| Crystal | Space group | Method | Result |
|---|---|---|---|
| tetragonal Cs₂MnF₅ | P4/mmm, no. 123 | r2SCAN+U | mean atomic volume 21.7 Å³/atom |
| tetragonal CsGaCl₄ | I4₁/amd, no. 141 | PBE | ΔHf -1.56 eV per atom |
| Ba2Cr3NiAs4 | C2/m | r2SCAN | largest atomic magnetic moment 3.07 μB; absolute value of the spin polarization at EF 0.0 % |
| tetragonal HfVN | P4/nmm, no. 129 | r2SCAN | shear modulus 157.3 GPa; elastic modulus 389 GPa |
| Sr2NbMoO6 | P21/c | r2SCAN | energy gain of noncollinear order over the lowest collinear state 0.0 meV per magnetic atom; noncollinear stabilization energy with the crystal structure held fixed 0.0 meV per magnetic atom; E(lowest coplanar or collinear) − E(noncoplanar) 0.0 meV per magnetic atom; E(trial's own order) − E(lowest order found, collinear or not) 10.4 meV per magnetic atom; resultant moment per magnetic site with spin orientations relaxed 0.00 μB; magnetization allowing for noncollinear spins 0.00 T |
| hexagonal RbScO₂ | P6₃/mmc, no. 194 | diffusion Monte Carlo on cohesion (with LDA's fixed nodes, against r2SCAN) | diffusion Monte Carlo correction to the cohesive energy 0.02 eV per atom |
| tetragonal NbFe₄P₂ | P4₂/mnm, no. 136 | r2SCAN | mean atomic volume 12.1 Å³/atom |
| hexagonal KTcCuH₉ | P-6m2, no. 187 | r2SCAN | ΔHf -0.09 eV per atom |
| tetragonal CsLi₄Cl₅ | I-4, no. 82 | r2SCAN+rVV10 | computed band gap 5.96 eV |
| orthorhombic TiAsTe | Immm, no. 71 | r2SCAN+rVV10 | shear modulus 73 GPa; elastic modulus 174 GPa |
| LuY3O6 | R-3 | PBE | computed band gap 3.97 eV |
| tetragonal Sr₃CoON₂ | P4/mmm, no. 123 | r2SCAN | calculated density 4.78 g/cm³; E_hull (compound itself excluded from the hull) 7 meV per atom; cohesive energy 4.55 eV per atom |
| orthorhombic Mo₂Ni₃Ga₂B₂ | Cmmm, no. 65 | PBE | mean atomic volume 11.5 Å³/atom |
| orthorhombic Hg₂AsBr | Pmma, no. 51 | HSE06+D3 | ΔHf -0.22 eV per atom |
| cubic LuAg₂Al | Fm-3m, no. 225 | r2SCAN | mean atomic volume 18.8 Å³/atom |
| Ca5Pb3 | P63/mcm | r2SCAN | calculated density 5.14 g/cm³; E_hull (compound itself excluded from the hull) 25 meV per atom; cohesive energy 3.04 eV per atom; DOS(EF) 0.73 per eV per atom |